{"compound": "wurtzite beryllium monoxide", "space_group": "P63mc", "system": "boron interstitial defect (B_{i}), q = +3", "method": "PBEsol", "boron–oxygen distance for the 2 closest oxygen neighbors [Å]": 1.48, "k_stretch(B–O) for the 2 nearest O atoms [eV/Å²]": 10.7, "3rd shortest B–O interatomic distance [Å]": 1.52, "B–O stretching force constant for the 3rd nearest O atom [eV/Å²]": 6.8, "d(B–O) for the 4th nearest O atom [Å]": 1.55, "spring constant along the line from boron to the 4th closest oxygen atom [eV/Å²]": 4.5}